Simulation summary

(110) Ba2Sr8Mg surface in #12, d_slab = 12.1 Å / PBEsol / surface energy γ 0.42 J/m^2
Mg5CdS6 in #12 / SevenNet-l3i5 (machine-learned potential) / V/N 18.5 Å^3/atom
(100) Ni2AuCu surface in #119, d_slab = 7.3 Å / r²SCAN / net spin moment 0.36 μ_B/atom
V8W in #139, Nb replacing vanadium (14-fold site), 1 in every 24 substituted / MACE-MPA-0 (machine-learned potential) / substitution energy 0.25 eV